Calculated properties

According to r²SCAN+U+rVV10, Fe2PdBr6Cl2 (P-3) has an EFG tensor eigenvalue V_zz for Cl of 10.2 ×10²¹ V/m², an EFG asymmetry parameter η at the Cl site of 0.00, a size of the Cl NMR quadrupolar coupling C_Q of 20.2 MHz and a highest Cl NQR frequency of 10.1 MHz. At the r2SCAN level, Ga₂Au₃Rb (Pnma, no. 62) shows an EFG tensor eigenvalue V_zz for Rb of -4.03 ×10²¹ V/m², an EFG asymmetry parameter η at the Rb site of 0.03, a size of the Rb NMR quadrupolar coupling C_Q of 13.0 MHz, a highest Rb NQR frequency of 6.50 MHz, an EFG tensor eigenvalue V_zz for Ga of -3.20 ×10²¹ V/m² and an EFG asymmetry parameter η at the Ga site of 0.67. According to r2SCAN, La3Pd5Si (Imma) has an EFG tensor eigenvalue V_zz for Si of 0.41 ×10²¹ V/m² and an EFG asymmetry parameter η at the Si site of 0.06. According to r2SCAN, CuRhSr₂ (Amm2, no. 38) has an EFG tensor eigenvalue V_zz for Rh of 2.99 ×10²¹ V/m², an EFG asymmetry parameter η at the Rh site of 0.01, an EFG tensor eigenvalue V_zz for Cu of -4.33 ×10²¹ V/m², an EFG asymmetry parameter η at the Cu site of 0.61, a size of the Cu NMR quadrupolar coupling C_Q of 23.0 MHz and a highest Cu NQR frequency of 12.2 MHz. According to r²SCAN+rVV10, GaAuSe₂ (I4̄2m, no. 121) has an EFG tensor eigenvalue V_zz for Ga of 0.99 ×10²¹ V/m², an EFG asymmetry parameter η at the Ga site of 0.00, a size of the Ga NMR quadrupolar coupling C_Q of 4.10 MHz, a highest Ga NQR frequency of 2.05 MHz, an EFG tensor eigenvalue V_zz for Se of 11.6 ×10²¹ V/m² and an EFG asymmetry parameter η at the Se site of 0.53. At the r2SCAN level, Al₃ZnLa₂ (Fmmm, no. 69) shows an EFG tensor eigenvalue V_zz for Zn of 7.48 ×10²¹ V/m², an EFG asymmetry parameter η at the Zn site of 0.01, a size of the Zn NMR quadrupolar coupling C_Q of 22.1 MHz and a highest Zn NQR frequency of 6.62 MHz. At the r2SCAN level, BiBaTeO₆ (P312, no. 149) shows an EFG tensor eigenvalue V_zz for Ba of -6.93 ×10²¹ V/m², an EFG asymmetry parameter η at the Ba site of 0.00, a size of the Ba NMR quadrupolar coupling C_Q of 39.5 MHz, a highest Ba NQR frequency of 19.8 MHz, an EFG tensor eigenvalue V_zz for Bi of 15.7 ×10²¹ V/m² and an EFG asymmetry parameter η at the Bi site of 0.00. At the r²SCAN+rVV10 level, AuCsI₂Cl (I4/mmm, no. 139) shows an EFG tensor eigenvalue V_zz for Cs of -0.88 ×10²¹ V/m², an EFG asymmetry parameter η at the Cs site of 0.00, a size of the Cs NMR quadrupolar coupling C_Q of 0.073 MHz, a highest Cs NQR frequency of 0.016 MHz, an EFG tensor eigenvalue V_zz for I of 82.5 ×10²¹ V/m² and an EFG asymmetry parameter η at the I site of 0.04.